Computed values

PBEsol on r2SCAN+rVV10 geometries predicts that a free-standing (110)-cut membrane of rutile-structured TiO2 (P42/mnm) comprising 6 cationic layers (2 × 1 lateral supercell, no passivation, Ca_Ti ×1 and V_O ×1 per 38 Å² cell, dopants in the outermost cation plane) (remark: the same calculation in r2SCAN+rVV10 missed its lab check) has a segregation energy per Ca atom from the film center, negative if favored of -1.248 eV per Ca.